First-principles data

Calculations on one impact of a neutral 35 eV Ar atom on molybdenum (110) with 0.5 monolayer of adsorbed oxygen in threefold hollow sites, forming a (2×1) superstructure (incident along the normal, on a line that passes 0.97 Å from Mo 0.1 Å below the top and 1.70 Å from Mo at the top, slab at 0 K, depths below the host's highest atom, negative above it) with r²SCAN molecular dynamics (remark: one trajectory, not a mean) yield a gain in potential energy (at 136.6 fs) of 19.44 eV and a gain in potential energy (at 346.6 fs) of 11.06 eV.